Computed values

Formula, Symmetry, System, Theory, Result
Ga5Al2SbAs6, R3m, +2% uniaxial strain along [11-20], GFN1-xTB (tight binding), E(ε) − E(0) 1.922 meV atom⁻¹; axial stress under uniaxial loading (tensile positive) 1.316 GPa
wolframite-type VInO₄, -, "(001) plane strained biaxially by +3%, remaining dimensions unchanged", DFT-PBEsol, E(ε) − E(0) 21.35 meV atom⁻¹; average in-plane stress (tensile positive) 9.462 GPa
ordered Ta₀.₅Nb₀.₅As₂, Cm, under uniaxial strain of +3% in the [001] direction, WC, E(ε) − E(0) 11.50 meV atom⁻¹; axial stress under uniaxial loading (tensile positive) 6.909 GPa
InAl4SbAs4, Imm2, +0.5% biaxial strain in the (001) plane, DFT (r2SCAN), E(ε) − E(0) 0.403 meV atom⁻¹; average in-plane stress (tensile positive) 0.509 GPa